Calculated properties

tetragonal InPtIrSc (I-4m2) by DFT (r2SCAN) → unscreened Drude plasma frequency ħω_p 5.32 eV, smallest eigenvalue of the unscreened plasma frequency tensor 2.82 eV, energy of the lowest plasmon mode 13.33 eV, solar absorptivity of the opaque material 42 %, visible light transmittance of a 10 nm film 23 %, hyperbolic spectral bandwidth Δ(ħω) 0.00 eV
tetragonal Ga2Cu2PtPdTi2 (P-4m2) by DFT (r2SCAN) → unscreened Drude plasma frequency ħω_p 2.62 eV, smallest eigenvalue of the unscreened plasma frequency tensor 2.56 eV, energy of the lowest plasmon mode 14.76 eV, solar absorptivity of the opaque material 48 %, visible light transmittance of a 10 nm film 29 %, hyperbolic spectral bandwidth Δ(ħω) 0.00 eV
rhombohedral GaCr2C (R-3m) by DFT (r2SCAN) → unscreened Drude plasma frequency ħω_p 2.31 eV, smallest eigenvalue of the unscreened plasma frequency tensor 1.35 eV, energy of the lowest plasmon mode 13.58 eV, solar absorptivity of the opaque material 45 %, visible light transmittance of a 10 nm film 23 %, hyperbolic spectral bandwidth Δ(ħω) 0.00 eV
tetragonal Rh2BaSb2 (P4/nmm) by DFT (r2SCAN) → unscreened Drude plasma frequency ħω_p 3.87 eV, smallest eigenvalue of the unscreened plasma frequency tensor 2.32 eV, energy of the lowest plasmon mode 12.74 eV, localised surface plasmon Q factor (−ε_1/ε_2) for 633 nm light 0.15, solar absorptivity of the opaque material 44 %, visible light transmittance of a 10 nm film 42 %
cubic Al4YSr (F-43m) by DFT (r2SCAN) → unscreened Drude plasma frequency ħω_p 4.21 eV, energy of the lowest plasmon mode 13.37 eV, solar absorptivity of the opaque material 40 %, visible light transmittance of a 10 nm film 17 %, mean ε2 over 800–2500 nm (interband only, no Drude term) 37
Ta5Mo3 (P2/m) by DFT (r2SCAN) → unscreened Drude plasma frequency ħω_p 5.86 eV, smallest eigenvalue of the unscreened plasma frequency tensor 5.29 eV, energy of the lowest plasmon mode 14.79 eV, localised surface plasmon Q factor (−ε_1/ε_2) for 633 nm light 0.02, solar absorptivity of the opaque material 36 %, visible light transmittance of a 10 nm film 20 %
tetragonal GaZrRh2 (I4/mmm) by DFT (r2SCAN) → unscreened Drude plasma frequency ħω_p 4.79 eV, smallest eigenvalue of the unscreened plasma frequency tensor 1.81 eV, energy of the lowest plasmon mode 14.81 eV, solar absorptivity of the opaque material 45 %, visible light transmittance of a 10 nm film 21 %, hyperbolic spectral bandwidth Δ(ħω) 0.77 eV
SrRhBi2 (P4/nmm) by r2SCAN+rVV10 → unscreened Drude plasma frequency ħω_p 5.53 eV, smallest eigenvalue of the unscreened plasma frequency tensor 1.16 eV, energy of the lowest plasmon mode 11.42 eV, localised surface plasmon Q factor (−ε_1/ε_2) for 633 nm light 0.50, solar absorptivity of the opaque material 38 %, visible light transmittance of a 10 nm film 40 %
orthorhombic RuLa3Ca (Pmmm) by DFT (r2SCAN) → unscreened Drude plasma frequency ħω_p 2.76 eV, smallest eigenvalue of the unscreened plasma frequency tensor 2.56 eV, energy of the lowest plasmon mode 9.96 eV, localised surface plasmon Q factor (−ε_1/ε_2) for 633 nm light 0.12, solar absorptivity of the opaque material 42 %, visible light transmittance of a 10 nm film 30 %
orthorhombic CdAuSr (Pnma) by DFT (r2SCAN) → unscreened Drude plasma frequency ħω_p 4.00 eV, smallest eigenvalue of the unscreened plasma frequency tensor 3.66 eV, energy of the lowest plasmon mode 7.64 eV, localised surface plasmon Q factor (−ε_1/ε_2) for 633 nm light 0.42, solar absorptivity of the opaque material 37 %, visible light transmittance of a 10 nm film 32 %
rhombohedral Ni3Mg2P (R-3m) by DFT (r2SCAN) → unscreened Drude plasma frequency ħω_p 4.97 eV, smallest eigenvalue of the unscreened plasma frequency tensor 3.63 eV, energy of the lowest plasmon mode 18.46 eV, localised surface plasmon Q factor (−ε_1/ε_2) for 633 nm light 0.39, solar absorptivity of the opaque material 39 %, visible light transmittance of a 10 nm film 30 %
trigonal Ni8Sc3Y (P3m1) by DFT (r2SCAN) → unscreened Drude plasma frequency ħω_p 2.46 eV, smallest eigenvalue of the unscreened plasma frequency tensor 2.16 eV, energy of the lowest plasmon mode 9.44 eV, localised surface plasmon Q factor (−ε_1/ε_2) for 633 nm light 0.19, solar absorptivity of the opaque material 36 %, visible light transmittance of a 10 nm film 18 %
hexagonal ZnZrMg14 (P-6m2) by DFT (r2SCAN) → unscreened Drude plasma frequency ħω_p 3.97 eV, smallest eigenvalue of the unscreened plasma frequency tensor 3.20 eV, energy of the lowest plasmon mode 11.45 eV, localised surface plasmon Q factor (−ε_1/ε_2) for 633 nm light 1.2, solar absorptivity of the opaque material 21 %, visible light transmittance of a 10 nm film 20 %
orthorhombic PdRu3Hf4 (Pmmm) by DFT (r2SCAN) → unscreened Drude plasma frequency ħω_p 4.64 eV, smallest eigenvalue of the unscreened plasma frequency tensor 4.36 eV, energy of the lowest plasmon mode 12.39 eV, solar absorptivity of the opaque material 45 %, visible light transmittance of a 10 nm film 29 %, hyperbolic spectral bandwidth Δ(ħω) 0.00 eV
monoclinic Pd3Mg9Y (C2/m) by DFT (r2SCAN) → unscreened Drude plasma frequency ħω_p 4.07 eV, smallest eigenvalue of the unscreened plasma frequency tensor 3.76 eV, energy of the lowest plasmon mode 11.06 eV, localised surface plasmon Q factor (−ε_1/ε_2) for 633 nm light 1.2, solar absorptivity of the opaque material 26 %, visible light transmittance of a 10 nm film 39 %
rhombohedral GaCo4Mn2Si (R-3m) by DFT (r2SCAN) → unscreened Drude plasma frequency ħω_p 3.47 eV, smallest eigenvalue of the unscreened plasma frequency tensor 3.42 eV, solar absorptivity of the opaque material 50 %, visible light transmittance of a 10 nm film 26 %, mean ε2 over 800–2500 nm (interband only, no Drude term) 21
tetragonal Ga4Pt3MgBa2 (P-4m2) by DFT (r2SCAN) → unscreened Drude plasma frequency ħω_p 3.93 eV, smallest eigenvalue of the unscreened plasma frequency tensor 2.98 eV, energy of the lowest plasmon mode 11.91 eV, localised surface plasmon Q factor (−ε_1/ε_2) for 633 nm light 0.34, solar absorptivity of the opaque material 38 %, visible light transmittance of a 10 nm film 30 %
PtBi2S (R-3m) by DFT (r2SCAN) → unscreened Drude plasma frequency ħω_p 6.79 eV, smallest eigenvalue of the unscreened plasma frequency tensor 6.51 eV, energy of the lowest plasmon mode 8.98 eV, localised surface plasmon Q factor (−ε_1/ε_2) for 633 nm light 0.09, solar absorptivity of the opaque material 30 %, visible light transmittance of a 10 nm film 16 %
rhombohedral InSc2N (R-3m) by DFT (r2SCAN) → unscreened Drude plasma frequency ħω_p 4.43 eV, smallest eigenvalue of the unscreened plasma frequency tensor 2.86 eV, energy of the lowest plasmon mode 13.30 eV, solar absorptivity of the opaque material 50 %, visible light transmittance of a 10 nm film 34 %, hyperbolic spectral bandwidth Δ(ħω) 0.00 eV
orthorhombic Mo2Nb2Hf (Cmcm) by DFT (r2SCAN) → unscreened Drude plasma frequency ħω_p 5.97 eV, smallest eigenvalue of the unscreened plasma frequency tensor 4.96 eV, energy of the lowest plasmon mode 10.69 eV, localised surface plasmon Q factor (−ε_1/ε_2) for 633 nm light 0.12, solar absorptivity of the opaque material 34 %, visible light transmittance of a 10 nm film 19 %
LaNi2In3 (P6/mmm) by DFT (r2SCAN) → unscreened Drude plasma frequency ħω_p 2.99 eV, smallest eigenvalue of the unscreened plasma frequency tensor 2.78 eV, energy of the lowest plasmon mode 12.48 eV, localised surface plasmon Q factor (−ε_1/ε_2) for 633 nm light 0.21, solar absorptivity of the opaque material 42 %, visible light transmittance of a 10 nm film 31 %
Ti4ZnSiN2 (P-6m2) by DFT (r2SCAN) → unscreened Drude plasma frequency ħω_p 3.54 eV, smallest eigenvalue of the unscreened plasma frequency tensor 1.70 eV, energy of the lowest plasmon mode 15.94 eV, localised surface plasmon Q factor (−ε_1/ε_2) for 633 nm light 0.02, solar absorptivity of the opaque material 42 %, visible light transmittance of a 10 nm film 26 %
trigonal PaCe2O6 (P-3m1) by DFT (r2SCAN) → unscreened Drude plasma frequency ħω_p 0.36 eV, smallest eigenvalue of the unscreened plasma frequency tensor 0.13 eV, energy of the lowest plasmon mode 0.25 eV, interband transition threshold 3.36 eV, transparency window width above the plasmon energy 3.11 eV, solar absorptivity of the opaque material 83 %
orthorhombic Al4AuSr (Cmcm) by DFT (r2SCAN) → unscreened Drude plasma frequency ħω_p 4.76 eV, smallest eigenvalue of the unscreened plasma frequency tensor 3.41 eV, energy of the lowest plasmon mode 13.51 eV, localised surface plasmon Q factor (−ε_1/ε_2) for 633 nm light 0.12, solar absorptivity of the opaque material 35 %, visible light transmittance of a 10 nm film 18 %
Ni3Pt (Pmmm) by DFT (r2SCAN) → unscreened Drude plasma frequency ħω_p 6.64 eV, smallest eigenvalue of the unscreened plasma frequency tensor 6.41 eV, localised surface plasmon Q factor (−ε_1/ε_2) for 633 nm light 0.66, solar absorptivity of the opaque material 27 %, visible light transmittance of a 10 nm film 18 %, hyperbolic spectral bandwidth Δ(ħω) 0.00 eV
orthorhombic Al5Cu5Y2 (Pmmm) by DFT (r2SCAN) → unscreened Drude plasma frequency ħω_p 4.93 eV, smallest eigenvalue of the unscreened plasma frequency tensor 4.72 eV, energy of the lowest plasmon mode 15.02 eV, solar absorptivity of the opaque material 42 %, visible light transmittance of a 10 nm film 21 %, hyperbolic spectral bandwidth Δ(ħω) 0.00 eV
HfCoRhIn (F-43m) by DFT (r2SCAN) → unscreened Drude plasma frequency ħω_p 3.58 eV, energy of the lowest plasmon mode 13.96 eV, solar absorptivity of the opaque material 51 %, visible light transmittance of a 10 nm film 25 %, mean ε2 over 800–2500 nm (interband only, no Drude term) 20
BaPtGa3 (I4mm) by DFT (r2SCAN) → unscreened Drude plasma frequency ħω_p 5.14 eV, smallest eigenvalue of the unscreened plasma frequency tensor 4.12 eV, energy of the lowest plasmon mode 11.97 eV, localised surface plasmon Q factor (−ε_1/ε_2) for 633 nm light 0.82, solar absorptivity of the opaque material 35 %, visible light transmittance of a 10 nm film 30 %
tetragonal GaAgPd6 (P4/mmm) by DFT (r2SCAN) → unscreened Drude plasma frequency ħω_p 5.53 eV, smallest eigenvalue of the unscreened plasma frequency tensor 5.36 eV, localised surface plasmon Q factor (−ε_1/ε_2) for 633 nm light 0.52, solar absorptivity of the opaque material 32 %, visible light transmittance of a 10 nm film 27 %, hyperbolic spectral bandwidth Δ(ħω) 0.00 eV
La3Zn4Si4 (Immm) by DFT (r2SCAN) → unscreened Drude plasma frequency ħω_p 2.78 eV, smallest eigenvalue of the unscreened plasma frequency tensor 2.61 eV, energy of the lowest plasmon mode 13.88 eV, solar absorptivity of the opaque material 48 %, visible light transmittance of a 10 nm film 22 %, hyperbolic spectral bandwidth Δ(ħω) 0.00 eV
V2AuAl (P4/mmm) by DFT (r2SCAN) → unscreened Drude plasma frequency ħω_p 3.89 eV, smallest eigenvalue of the unscreened plasma frequency tensor 3.09 eV, energy of the lowest plasmon mode 14.78 eV, solar absorptivity of the opaque material 48 %, visible light transmittance of a 10 nm film 19 %, hyperbolic spectral bandwidth Δ(ħω) 0.00 eV
monoclinic AlGa2Zn6 (C2/m) by DFT (r2SCAN) → unscreened Drude plasma frequency ħω_p 7.12 eV, smallest eigenvalue of the unscreened plasma frequency tensor 6.78 eV, energy of the lowest plasmon mode 13.03 eV, localised surface plasmon Q factor (−ε_1/ε_2) for 633 nm light 0.74, solar absorptivity of the opaque material 20 %, visible light transmittance of a 10 nm film 9 %